Simulation summary

When Ge1 Nb1 Si1 Ti1 (space group Pmmm, No. 47) is calculated with LDA, the average DOS within approximately ±0.2 eV of the Fermi level is 0.565 states/eV per atom.